First-principles data

1. bare NiAl(110), ordered monolayer of the thiol C6H6S (R-SH → RS* + ½ H2, R = phenyl), 4.33 molecules per nm², 2 per cell: r2SCAN+rVV10 on rev-vdW-DF2 geometries (remark: not checked against measurements) SAM formation energy per molecule vs the unfunctionalized surface and gas-phase precursor (negative if exothermic) -1.56 eV, surface work function prior to functionalisation 4.86 eV